{"formula": "FeCoPdNi", "sg": "Pmmm", "xc": "DFT (PBE)", "density of states N(E) averaged over approximately E_F ± 0.4 eV [states/eV per atom]": 0.773, "spin polarisation near the Fermi level [%]": -53.55, "maximum local spin moment [μ_B]": 2.846}
{"formula": "Li2PdAl", "sg": "F-43m", "xc": "DFT (PBEsol)", "density of states N(E) averaged over approximately E_F ± 0.4 eV [states/eV per atom]": 0.386}
{"formula": "MoGe2", "sg": "Pnma", "case": "W substituting for Mo, 12.5% W", "xc": "DFT (PBE)", "density of states N(E) averaged over approximately E_F ± 0.4 eV [states/eV per atom]": 0.154}
{"formula": "Pt3PdSi4", "sg": "Pm", "xc": "vdW-DF", "density of states N(E) averaged over approximately E_F ± 0.4 eV [states/eV per atom]": 0.255}
{"formula": "ordered Zr0.25Ti0.75N", "sg": "Pm-3m", "xc": "r2SCAN+rVV10", "density of states N(E) averaged over approximately E_F ± 0.4 eV [states/eV per atom]": 0.422}
{"formula": "TiMoS2Se2", "sg": "P3m1", "case": "S_Se× (next to 3 Ti), 24-atom cell", "xc": "DFT (r2SCAN)", "remark": "doubtful", "density of states N(E) averaged over approximately E_F ± 0.4 eV [states/eV per atom]": 0.198}
{"formula": "PtNiGeSi", "sg": "Pmn21", "xc": "DFT (PBE)", "density of states N(E) averaged over approximately E_F ± 0.4 eV [states/eV per atom]": 0.292}
{"formula": "rock salt titanium(III) nitride", "case": "N_i×, 32-atom cell", "xc": "AM05", "density of states N(E) averaged over approximately E_F ± 0.4 eV [states/eV per atom]": 0.386}